Computed values

At the LAK on r²SCAN geometries level, a Ga atom (neighbours O at 1.80, 1.84, 1.89 and 1.89 Å; nearest metal Zn at 2.65 Å; 3.98 Å from the defect) at an O vacancy holding one H (charge 0; as H on metal; the missing O was bonded to 4 Zn; nearest metals Zn at 1.8 Å, Zn at 1.8 Å, Zn at 2.2 Å, Zn at 2.7 Å and Zn at 3.3 Å) in amorphous Ga-Zn oxide (Ga:Zn = 1:5) (remark: a learned potential made the glass; it may ionize in a larger cell; this form is never the stable one in HSE06) shows a net s spin on the atom (in its PAW sphere) of 0.005 electrons, a net p spin on the atom (in its PAW sphere) of 0.004 electrons and a net d spin on the atom (in its PAW sphere) of 0.000 electrons.
At the rev-vdW-DF2 level, the band of the symmetric Mo-Cl stretch of Cl bonded to Mo (mixed with the motion of the slab's own bonds; one mode per cell) at the reacting site after the step Si-H* + MoCl5 → Si-MoCl4* + HCl on H/Si(100)-(2×1) at 1 ML coverage (one H on each dimerized Si) (1.2 nm² per periodic cell) (remark: the product may have lower forms) shows a mean length of the stretching bonds of 2.266 Å.